Simulation summary

## tetragonal GdBiCuO₄ in I4mm
hybrid DFT (HSE06) results
computed electronic band gap: 2.5 eV

## monoclinic Na₃TiF₆ in P2₁/c
r²SCAN+U shifted to the HSE06 gap results
photon energy at which the direct absorption coefficient reaches 1 μm⁻¹: 8.10 eV
computed onset energy in excess of the band gap E_g: 4.74 eV
photon energy at which the direct absorption coefficient reaches 10 μm⁻¹: 8.24 eV
absorption coefficient at 589 nm from direct transitions: 0.00 per μm
photovoltaic efficiency limit of a 0.5 μm film from direct optical transitions: 0.1 %

## TlZnGaO4 in R3m
DFT (r2SCAN) results
average Tl Bader charge: 1.63 e
average Zn Bader charge: 1.33 e
average Ga Bader charge: 1.96 e
average O Bader charge: -1.23 e

## Sr4PbPt4O11 in P-1
DFT (r2SCAN) results
stiffness coefficient c24: -7.7 GPa
stiffness coefficient c25: -1.6 GPa
stiffness coefficient c26: -4.8 GPa
stiffness coefficient c34: 1.9 GPa
stiffness coefficient c35: -5.8 GPa
stiffness coefficient c36: -0.1 GPa

## tetragonal BaRuIrP₂ in I4̄m2
DFT (r2SCAN) results
imaginary part of the interband dielectric function at 0.5 eV: 8.4
imaginary part of the interband dielectric function at 0.75 eV: 4.8
imaginary part of the interband dielectric function at 1 eV: 4.5
imaginary part of the interband dielectric function at 1.25 eV: 9.7
imaginary part of the interband dielectric function at 1.5 eV: 12
imaginary part of the interband dielectric function at 2 eV: 16

## monoclinic Ba₂Ca₃Bi₄ in P2₁/c
r²SCAN+rVV10 shifted to the HSE06 gap results
computed onset energy in excess of the band gap E_g: 0.32 eV
photon energy at which the direct absorption coefficient reaches 10 μm⁻¹: 1.26 eV
absorption coefficient at 589 nm from direct transitions: 48 per μm
photovoltaic efficiency limit of a 0.5 μm film from direct optical transitions: 14.1 %

## orthorhombic TbYAg₂Se₄ in Cmm2
DFT (r2SCAN) results
volume: 25 Å³ per atom

## V8Mn2Fe in C2/m
DFT (r2SCAN) results
Mn local moment: -1.25 μ_B
Fe local moment: -1.47 μ_B

## orthorhombic Ca₂ZrO₄ in Pbam
DFT (r2SCAN) results
stiffness coefficient c44: 89.7 GPa
stiffness coefficient c55: 49.7 GPa
stiffness coefficient c66: 78.8 GPa

## monoclinic C₁₀H₈I₂N₂O₂Pb in C2/c
hybrid DFT (HSE06) results
computed electronic band gap: 3.1 eV

## triclinic Nd₄V₅Si₄O₂₂ in P1̄
r²SCAN+U results
hole effective mass at 14 degrees from the direction perpendicular to the bc plane: 1.5 m₀
hole mass m_h at 13° off the b-axis: 2.0 m₀

## K2VI4Br2 in C2/m
r²SCAN+U+rVV10 results
magnetization M: 0.1 μ_B/atom